According to r²SCAN, a silicon–gold defect pair (Siᵢ–Au_Si) in diamond cubic silicon (lowest-energy configuration for each charge state) has a lowest principal value of the elastic dipole (positive if it expands the crystal) (charge -1, Fermi level at the valence band top) of 5.0 eV, a middle principal value of the elastic dipole (positive if it expands the crystal) (charge -1, Fermi level at the valence band top) of 5.0 eV and a highest principal value of the elastic dipole (positive if it expands the crystal) (charge -1, Fermi level at the valence band top) of 15.2 eV. At the RPBE on r2SCAN geometries level, platinum incorporated on the tantalum sublattice (Pt_Ta) in TaN (tantalum nitride) (P6̄2m) (most favorable crystallographically distinct site, rich conditions limited only by the pure elements or spontaneous vacancies, no other intermetallics or compounds included) (remark: not checked against measurements; may not be converged with the cell's size) shows a solution energy (Ta-rich, Pt from bulk Pt) of 3.81 eV and a solution energy (N-rich, Pt from bulk Pt) of 1.84 eV. At the r²SCAN level, a Ga atom (bonded to 4 O; 2.92 Å from the defect) at an O vacancy holding one H (charge +1; as H on metal; the missing O was bonded to 3 Ga; nearest metals Ga at 1.7 Å, Ga at 2.3 Å, Ga at 2.5 Å, Ga at 2.9 Å and Ga at 3.3 Å) in amorphous ternary oxide containing gallium and zinc in a mole ratio of 5 to 1 (remark: such values missed their lab check; a learned potential made the glass) shows a quadrupole coupling C_Q of ⁷¹Ga of 25.6 MHz and a field-gradient asymmetry η of 0.47. At the r2SCAN with semicore states level, an O atom (bonded to 4 Zn at 1.97 to 2.07 Å) in amorphous In-Ga-Zn oxide (In:Ga:Zn = 1:3:6) (defect-free, quenched sample 5) (remark: such values missed their lab check; a learned potential made the glass) shows a quadrupole coupling C_Q of ¹⁷O of -2.96 MHz.